Calculated properties

TiRuNi$_{2}$Si$_{8}$ (space group Cmmm), 8 GPa by PBEsol => volume 13 Å³ per atom
Cs$_{2}$CaH$_{2}$Cl$_{2}$ (space group P4/mmm), at the lattice parameters of Rb$_{2}$CaH$_{2}$Cl$_{2}$ by PBE+D3(BJ) => mean electron mass 1.08 electron masses
CSiO$_{4}$ (space group C2) by PBE => density 2.618 g/cm³, mean distance to the nearest neighbour 1.446 Å, lattice constant a 4.465 Å, lattice constant b 7.973 Å, lattice constant c 7.434 Å, β of the conventional cell 93.47 °
Sn3PbSe2Te2 (space group I4/mmm), -3% biaxial strain in the (001) plane by LDA => lattice constant a 5.914 Å, lattice constant c 12.23 Å, density 7.581 g/cm³, mean distance to the nearest neighbour 2.957 Å, shortest distance from Se to its first shell of neighbours 2.957 Å, longest distance from Se to its first shell of neighbours 3.058 Å